Computed values

The In_Si defect (site 4 of 4) in PdNi3Si4 (Pm, no. 6) (12.5% In doping) was studied in DFT-PBE, where its density of states within about 0.4 eV of the Fermi level equals 0.308 states/eV per atom.

The Cr_Ta defect in TaSiC2 (P63mc, no. 186) (1 out of 8) was studied in DFT-PBEsol, where its density of states within about 0.4 eV of the Fermi level equals 0.354 states/eV per atom, its spin polarisation near the Fermi level equals 5.61 %, its net spin moment of the cell equals 2.133 μB and its largest spin moment on one atom equals 1.962 μB.

TaZrCN (R3m, no. 160) (+4.5% biaxial strain in the (0001) plane) was studied in revPBE, where its density of states within about 0.4 eV of the Fermi level equals 0.336 states/eV per atom.

The Va_Nb⁰ defect (site 2 of 2) in VWNb2O8 (Cmm2, no. 35) (supercell of 24 atoms) was studied in DFT (r2SCAN) (remark: not the ground state), where its density of states within about 0.4 eV of the Fermi level equals 0.130 states/eV per atom, its spin polarisation near the Fermi level equals 74.07 %, its net spin moment of the cell equals 3 μB and its largest spin moment on one atom equals 1.217 μB.

Within DFT-PBE, TiMnP2 (P-3m1, no. 164) is found to have a density of states within about 0.4 eV of the Fermi level of 0.716 states/eV per atom, a spin polarisation near the Fermi level of -13.93 % and a largest spin moment on one atom of 2.245 μB.

Ta6CN2 (P-31m, no. 162) was studied in WC, where its density of states within about 0.4 eV of the Fermi level equals 0.325 states/eV per atom.

The B_C defect in Ti2CN (I41/amd, no. 141) (25% B doping) was studied in DFT (LDA), where its density of states within about 0.4 eV of the Fermi level equals 0.296 states/eV per atom.

Within WC, the Mo_W defect in tungsten (Im-3m, no. 229) (3.12% Mo doping) is found to have a density of states within about 0.4 eV of the Fermi level of 0.473 states/eV per atom.